Compound; Symmetry; System; Theory; Work function [eV]
hexagonal YbPdPb; P-62m, no. 189; (11-20) slab, Pb-terminated, with 2 Yb beneath; r2SCAN; 3.29